Ba2NdCu2NbO8 [P4/mmm, no. 123]
functional: r2SCAN
average copper spin moment with its induced spin polarisation included: 0.64 μB

L21 Ru$_2$CrGe
functional: r2SCAN
average chromium spin moment with its induced spin polarisation included: 2.08 μB

potassium manganese chloride (KMnCl$_3$) [Pnma]
functional: r2SCAN+U
average manganese spin moment with its induced spin polarisation included: 5 μB

CrCl2 [Pnnm]
functional: r2SCAN+U
average chromium spin moment with its induced spin polarisation included: 4 μB